Computed values

At the r2SCAN+rVV10 level, lanthanum silver gallium telluride (La2AgGaTe5) (space group Cmc2_1) shows a calculated least direct gap of 0.69 eV and a calculated band gap with spin-orbit coupling of 0.54 eV.
At the DFT (r2SCAN) level, Ba3Ag2In3 intermetallic (space group Cmcm) shows a states at the Fermi level per eV per atom of its element (Ba 5d) of 0.73, a states at the Fermi level per eV per atom of its element (Ag 4d) of 0.067, a states at the Fermi level per eV per atom of its element (In 5s) of 0.049 and a states at the Fermi level per eV per atom of its element (In 5p) of 1.20.
At the r2SCAN+U level, bismuth iron molybdenum oxide (Bi3FeMo2O12) (space group C2/c) shows an elastic constant (C11) of 171 GPa, an elastic constant (C12) of 47.5 GPa, an elastic constant (C13) of 53.3 GPa, an elastic constant (C22) of 115 GPa, an elastic constant (C23) of 48.8 GPa and an elastic constant (C33) of 162 GPa.
According to DFT (r2SCAN), MgZn4Ga2 (space group P-1) has a quadrupole coupling size (Ga) of 29.5 MHz and a highest NQR line (Ga) of 15.0 MHz.
At the DFT (r2SCAN) level, CmVO4 (space group I4_1/amd) shows a net moment of 0.00 μB per formula unit.
According to DFT (r2SCAN), strontium platinum indium silicide (Sr2Pt3InSi4) (space group P-4m2) has a mean Bader basin volume (Sr) of 17.1 Å³, a mean Bader basin volume (Pt) of 25.6 Å³, a mean Bader basin volume (In) of 19.1 Å³ and a mean Bader basin volume (Si) of 15.4 Å³.
At the DFT (r2SCAN) level, lanthanum nickel silicide (La4Ni3Si) (space group Pmm2) shows an electrons per atom (filled shells, La 5d) of 2.4, a band centre from the Fermi level (filled shells, La 5d) of -1.81 eV, an electrons per atom (filled shells, La 4f) of 0.2, a band centre from the Fermi level (filled shells, La 4f) of -1.49 eV, an electrons per atom (filled shells, Ni 3d) of 8.8 and a band centre from the Fermi level (filled shells, Ni 3d) of -1.90 eV.
According to r2SCAN+rVV10, RbLuMnS3 (space group Cmcm) has a hole mass (along b) of 2.3 m_e, a hole mass (along c) of 4.6 m_e and a hole mass (along a) of 8.1 m_e.
At the r2SCAN+rVV10 level, NbOIBrCl (space group C2) shows an electrons per atom (filled shells, Br 4p) of 5.2, a band centre from the valence band top (filled shells, Br 4p) of -2.15 eV, an electrons per atom (filled shells, Cl 3p) of 5.4 and a band centre from the valence band top (filled shells, Cl 3p) of -3.04 eV.
According to r2SCAN+rVV10, CH3NH3SnBr3 (space group Pm) has a field gradient Vzz (N) of 1.18 ×10²¹ V/m², a field gradient's asymmetry (N) of 0.23, a quadrupole coupling size (N) of 0.583 MHz, a highest NQR line (N) of 0.471 MHz, a field gradient Vzz (Sn) of -3.28 ×10²¹ V/m² and a field gradient's asymmetry (Sn) of 0.32.
At the DFT (r2SCAN) level, Mn2InCr3Se8 (space group R-3m) shows a bulk over shear modulus of 2.53, a longitudinal sound speed of 4.49 km/s, a transverse sound speed of 2.29 km/s, a mean sound speed of 2.56 km/s, a Debye temperature of 270 K and a minimum lattice thermal conductivity of 0.63 W/(m K).
According to DFT (r2SCAN), scandium titanium antimonide (ScTiSb) (space group I4/mmm) has a quadrupole coupling size (Ti) of 18.2 MHz, a highest NQR line (Ti) of 3.88 MHz, a field gradient Vzz (Sb) of 1.16 ×10²¹ V/m², a field gradient's asymmetry (Sb) of 0.89, a quadrupole coupling size (Sb) of 15.2 MHz and a highest NQR line (Sb) of 4.09 MHz.